Calculated properties

| compound | symmetry | case | method | remark | result |
|---|---|---|---|---|---|
| Ba3Sr2Si2N6 | C2/c | electrons | HSE06+SOC | - | S (300 K, doping 1e+21 cm⁻³) -21 μV K⁻¹ |
| Ba6Nb2O11 (barium niobium oxide) | P1, no. 1 | conduction electrons | r2SCAN+SOC | - | S (300 K, doping 1e+18 cm⁻³) -619 μV K⁻¹; S (300 K, doping 1e+19 cm⁻³) -422 μV K⁻¹; S (300 K, doping 1e+20 cm⁻³) -230 μV K⁻¹; S (300 K, doping 1e+21 cm⁻³) -82 μV K⁻¹ |
| HfGeTe | P4/nmm | electrons | HSE06+SOC | - | S (300 K, doping 1e+18 cm⁻³) 2 μV K⁻¹; S (300 K, doping 1e+19 cm⁻³) 2 μV K⁻¹; S (300 K, doping 1e+20 cm⁻³) 2 μV K⁻¹ |
| NaB3H8 | Pmn2_1, no. 31 | conduction electrons | HSE06+SOC | - | S (300 K, doping 1e+18 cm⁻³) -632 μV K⁻¹; S (300 K, doping 1e+19 cm⁻³) -434 μV K⁻¹; S (300 K, doping 1e+20 cm⁻³) -238 μV K⁻¹; S (300 K, doping 1e+21 cm⁻³) -70 μV K⁻¹ |
| Cs2PbO3 (cesium lead oxide) | Cmcm, no. 63 | holes | HSE06+SOC | - | S (300 K, doping 1e+21 cm⁻³) 82 μV K⁻¹ |
| Cu2O (copper oxide) | P2_1/m, no. 11 | holes | HSE06+SOC | - | S (300 K, doping 1e+18 cm⁻³) 423 μV K⁻¹; S (300 K, doping 1e+19 cm⁻³) 232 μV K⁻¹; S (300 K, doping 1e+20 cm⁻³) 83 μV K⁻¹; S (300 K, doping 1e+21 cm⁻³) 38 μV K⁻¹ |
| Ba2YAuO6 (barium yttrium gold oxide) | Fm-3m, no. 225 | holes | HSE06+SOC | - | S (300 K, doping 1e+18 cm⁻³) 731 μV K⁻¹; S (300 K, doping 1e+19 cm⁻³) 533 μV K⁻¹; S (300 K, doping 1e+20 cm⁻³) 336 μV K⁻¹; S (300 K, doping 1e+21 cm⁻³) 153 μV K⁻¹ |
| Bi2In2Se5 (bismuth indium selenide) | P-3m1, no. 164 | holes | r2SCAN+SOC | The undoped crystal's own electrons and holes change the coefficient by 10 μV/K or more up to 10²⁰ per cm³ at 300 K, up to 10²¹ at 600 K and up to 10²¹ at 900 K, and the second set's often at heavier doping and lower temperature too. Those values, of which some even have their sign reversed, hang on the overlap, and on giving electrons and holes the same relaxation time. r2SCAN can close a real gap. HSE06 gives these bands no gap | S (300 K, doping 1e+19 cm⁻³) 6 μV K⁻¹ |